DFT-HSE06 run on zinc-blende GeSi (space group No. 216) finished: volume = 21.4 Å^3/atom